Ga2AlN3 (space group Pm), neutral Ga vacancy (site 1 of 4), 48-atom cell, from the pure elements; DFT (PBEsol); defect formation energy 7.61 eV
Sc₂Ru₃Ni (space group R3̄m), neutral interstitial O atom, 24-atom supercell, referenced to the pure elements; hybrid DFT (HSE06) (remark: doubtful: it includes the strain energy of another functional's geometry); defect formation energy -1.37 eV